First-principles data

[r2SCAN+rVV10] hydroxylated α-cristobalite SiO₂(101) (single silanols, 4.9 OH/nm²), band of the bend of OH bonded to Si (mixed with the Si-O stretch of OH bonded to Si; the higher in wavenumber of 2 such; 2 modes per cell) at the reacting site after the step Hf-O-H* + HfCl4 → Hf-O-HfCl3* + HCl (earlier: HfCl4 binds at O-H and loses Cl as HCl, then H2O replaces the grafted group's Cl with OH, releasing HCl (three times)), 1.6 nm² cell (remark: such values missed their lab check in r2SCAN+rVV10; the product may have lower forms): intensity-weighted average harmonic wavenumber = 929 cm⁻¹
[rev-vdW-DF2] hydroxylated monoclinic HfO2(-111), with 2.3 terminal OH and 2.3 bridging OH per nm², band of the C-C stretch of CH3 bonded to C (mixed with the rock of CH3 bonded to C; skeletal bend at S bonded to C and two Hf; the higher in wavenumber of 2 such; one mode per cell) at the reacting site after the step OH* + EtSH → SEt* + H2O, 1.3 nm² cell (remark: such values missed their lab check in r2SCAN+rVV10; the product may have lower forms): harmonic vibrational wavenumber ν̃ = 1036 cm⁻¹